Computed values

r2SCAN+rVV10 gives YSc3Se6 (space group R3, rhombohedral) a volume of 25 Å³/atom.
r²SCAN predicts that Ba3TiNb32O56 (space group Pm, monoclinic) has an enthalpy of formation of -2.7 eV per atom.
GGA-PBEsol predicts that a (01-12)-oriented surface of Y2Pt4GaPb (space group P-3m1, trigonal) has a surface energy per unit area of 1.2 J/m^2.
TDDFT on the F centre (PBE0, in an embedded cluster) gives α-calcium difluoride a mean F-center absorption energy (TDDFT) of 3.18 eV, a position of the lowest-energy component of the F-center band from time-dependent DFT of 3.18 eV and a splitting of the F-center band components at the TD-DFT level of 0.00 eV.
r²SCAN gives Y3GeTe2 (space group I4/mmm, tetragonal) a modulus of rigidity of 38 GPa and an E of 94 GPa.
HSEsol gives LaSbS3 (space group R3c, rhombohedral) a calculated E_gap of 3.1 eV.
DD-r2SCANH with spin-orbit coupling predicts that Be2SbI (space group Pna21, orthorhombic) has a calculated E_gap of 2.7 eV.
r2SCAN+rVV10 gives the (30-32) surface of LiAsTeO6 (space group P321) an EA (semi-local DFT) of 6.01 eV and a semilocal ionization energy of 8.47 eV.
r2SCAN+rVV10 predicts that the (010) surface of Si7C7H4 (space group Amm2) has a surface energy per unit area of 0.2 J/m^2.
r²SCAN gives a (11-20)-oriented surface of LaScGe (space group P-62m, hexagonal) a surface energy per unit area of 1.1 J/m^2.
r²SCAN gives NaSc7Ta4WC9F6 (space group P1, triclinic) a bulk modulus B of 90 GPa.
r²SCAN predicts that a (211)-oriented surface of cadmium diarsenide (space group I4122, tetragonal) (remark: may be polar) has a surface energy per unit area of 0.6 J/m^2.
HSE predicts that zinc aluminate (space group R3m, rhombohedral) has a net spin moment of 0.0 Bohr magnetons per atom.
r²SCAN gives Si5O4Se6 (space group I-4, tetragonal) an enthalpy of formation of -1.5 eV per atom.
r²SCAN gives Pr3Ta3N8 (space group P21/c, monoclinic) a volume of 14 Å³/atom.
r²SCAN predicts that the (10-1) surface of BaIrO4 (space group P-1) has an ionization potential (IP) of 3.9 eV.
r²SCAN predicts that a (01-12)-oriented surface of La2SnO (space group P3121, trigonal) has an ionization potential (IP) of 2.4 eV.
r²SCAN gives GeSb2O7 (space group C2/c, monoclinic) a modulus of rigidity of 104 GPa and an E of 258 GPa.
r²SCAN predicts that Y2RhSe (space group R-3m, rhombohedral) has a volume of 24 Å³/atom.
r2SCAN+rVV10 predicts that Li4CdTe3 (space group C2221, orthorhombic) has a modulus of rigidity of 16 GPa and an E of 40 GPa.
r2SCAN+rVV10 predicts that a (101)-oriented surface of Dy15Mg2I16Cl31 (space group P1, triclinic) (remark: perhaps lowered by a distortion) has a surface energy per unit area of 0.2 J/m^2.
r²SCAN predicts that Ba3Sc2HfO8 (space group P4/mmm, tetragonal) has a net spin moment of 0.0 Bohr magnetons per atom.
r²SCAN predicts that the (211) surface of NiZnP (space group P4/nmm) (no spin) has a surface energy per unit area of 1.0 J/m^2.
HSE06+D3 gives 3R-MoS2 (space group R3m) a calculated direct band gap of 2.35 eV, a calculated band gap in the presence of spin-orbit coupling of 1.21 eV, a density ρ of 5.34 g/cm^3 and a signed distance to the hull of all other phases (positive above) of -259 meV/atom. Experiment gives MoS2 (R3m) a density of 5.0098 g/cm³ (3R, single crystal).